Computed values

rhombohedral Cd₅SeTe₄ in R3m, no. 160
functional: r2SCAN
hole effective mass (harmonic mean over directions): 0.218 m_e

trigonal AlGaNP in P3m1, no. 156, +4.5% uniaxial strain along [0001]
functional: HSE06
strain energy: 24.27 meV/atom
applied uniaxial stress (σ > 0 for tension): 10.91 GPa

rhombohedral PbK₂GeBr₆ in R3, no. 146
functional: LDA
remark: doubtful: it relaxed to a cell whose proportions differ from the given one's by over 8%
cell volume per atom: 32.7 Å³/atom

tetragonal Al₂GeSe in I4̄2d, no. 122
functional: PBEsol
cell volume per atom: 23.6 Å³/atom

orthorhombic Ga₅InSr₄Si₂ in Imm2, no. 44, on the lattice of Ba4InGa5Si2
functional: HSE12s
average DOS within approximately ±0.4 eV of the Fermi level: 0.326 states/eV per atom

rhombohedral HfTeH₂ in R3̄m, no. 166
functional: rVV10
lowest q = 0 optical phonon frequency ν_opt (minus sign if imaginary): 35.28 1/cm

triclinic Ag₄TeS₇ in P1, no. 1, +1.2% biaxial strain in the (001) plane
functional: PBEsol
cell volume per atom: 21.6 Å³/atom

cubic In₂Rh in Fm3̄m, no. 225
functional: HISS
cell volume per atom: 20.8 Å³/atom

monoclinic Ge₇Si in Cm, no. 8
functional: HISS+SOC
cell volume per atom: 22.1 Å³/atom

orthorhombic VRb₂I₃F in Immm, no. 71
functional: HSE06
lowest q = 0 optical phonon frequency ν_opt (minus sign if imaginary): 32.23 1/cm

tetragonal Sb₂Te in P4/nmm, no. 129
functional: PET-OMAD-S (machine-learned potential)
remark: doubtful: it includes the strain energy of another functional's geometry
formation enthalpy: 0.15 eV/atom

monoclinic PbMnSr₂Te₄ in P2/m, no. 10, on the lattice of Sr2CaPbTe4
functional: PBEsol
largest on-site spin moment: 4.560 Bohr magnetons

hexagonal MgCa₃ in P6̄m2, no. 187
functional: r2SCAN+D3(BJ)
formation enthalpy: 0.06 eV/atom

monoclinic AgCsAsCl₆ in C2, no. 5
functional: HSE03
computed bandgap: 0.00 eV

wurtzite MgTe in P6₃mc, no. 186
functional: r2SCAN
D_calc: 3.739 g/cm^3
mean distance to the closest neighbouring atom: 2.797 angstrom
unit-cell parameter a: 4.573 angstrom
cell length c: 7.452 angstrom
avg. NN distance at the Mg site (4 neighbors): 2.798 angstrom
experiment: density 3.85 g/cm³ (wurtzite), a = 4.529 Å (wurtzite)

orthorhombic Zn₃Mg₂O₅ in Imm2, no. 44
functional: r2SCAN
hole effective mass (harmonic mean over directions): 1.239 m_e